Calculations on RuSr2H6 [Fm-3m] with r²SCANh yield an energy to give off H2 of 2.23 eV per molecule and a mass that the first step gives off as H2 of 2.14 %. Calculations on BeH(BH4) [C2221] with DFT (r2SCAN) (remark: the crystal is unstable) yield an energy to give off H2 of -0.14 eV per molecule. With DFT (r2SCAN), we obtain for CoNaH4 [Imma] (remark: the crystal is unstable) an energy to give off H2 of -0.82 eV per molecule. Calculations on Na4LiH5 [Immm] with DFT (r2SCAN) (remark: the crystal is unstable) yield an energy to give off H2 of 1.02 eV per molecule.